Calculated properties

Formula	Space group	System	Method	Remark	Substitution energy [eV]
YSc2InN4	Pmmm	Ga-for-In substitution, 1-in-4 replacement	PET-OMat-S+D3(BJ) (machine-learned potential)	-	-0.40
TaRe3S4Te4	R3m	Sb-for-S substitution (next to 3 Re), 1-in-16 replacement	LDA	doubtful: it includes the strain energy of another functional's geometry	1.87
β-molybdenum digermanide	I4/mmm	Zn-for-Ge substitution, 1-in-18 replacement	PBEsol	-	0.54
NaInTiF6	P312	Cl-for-F substitution, 1-in-18 replacement	HSE06	-	2.25